Simulation summary

LAK on r2SCAN geometries run on amorphous Ga-Zn oxide (Ga:Zn = 1:2), Zn atom (bonded to 4 O; 3.22 Å from the defect) at an O vacancy holding one H (charge +1; as H on metal; the missing O was bonded to 1 Ga and 3 Zn; nearest metals Zn at 1.8 Å, Zn at 1.9 Å, Zn at 2.8 Å, Ga at 3.0 Å and Zn at 3.2 Å) (remark: such values missed their lab check; a learned potential made the glass; includes a lasting rearrangement of the glass) finished: ⁶⁷Zn quadrupole coupling C_Q (eQV_zz/h) = -16.4 MHz
r2SCAN meta-GGA run on a-InZnO (In:Zn = 2:1), Zn atom (bonded to 4 O; 2.37 Å from the defect) at interstitial H (charge -1; as a hydroxyl; nearest metals Zn at 2.4 Å, Zn at 2.5 Å, In at 2.7 Å, In at 2.8 Å and In at 3.0 Å) (remark: such values missed their lab check; a learned potential made the glass; metals trap two of the electrons, and in HSE06 such forms are almost never as stable as charge +1; includes a lasting rearrangement of the glass) finished: ⁶⁷Zn quadrupole coupling C_Q (eQV_zz/h) = 21.1 MHz, ηQ = 0.49
HSE06 on r2SCAN geometries run on amorphous Ga-Zn oxide (Ga:Zn = 5:1), Zn atom (bonded to 4 O; 3.14 Å from the defect) at interstitial H (charge +1; as a hydroxyl; nearest metals Ga at 2.3 Å, Zn at 2.3 Å, Ga at 2.6 Å, Ga at 2.7 Å and Ga at 2.8 Å) (remark: such values missed their lab check; a learned potential made the glass; includes a lasting rearrangement of the glass) finished: ⁶⁷Zn quadrupole coupling C_Q (eQV_zz/h) = 13.4 MHz
HSE06 on r2SCAN geometries run on amorphous In-Ga-Zn oxide (In:Ga:Zn = 5:1:6), Zn atom (bonded to 4 O; 2.70 Å from the defect) at two interstitial H from a split H2 (charge 0; as one H on metal and a hydroxyl; the metals nearest to either H are Zn at 1.7 Å, Zn at 1.8 Å, In at 2.7 Å, Zn at 2.7 Å and Zn at 2.7 Å) (remark: such values missed their lab check; a learned potential made the glass) finished: ⁶⁷Zn quadrupole coupling C_Q (eQV_zz/h) = 20.0 MHz